Ge1 P1 Pt5 (space group P4/mmm)
functional: r²SCAN
V/N: 15.3 Å³/atom